Q: What does DFT-PBEsol give for CoNb2OsSn2 (No. 122)?
A: The atomic volume is 18.5 Å³/atom.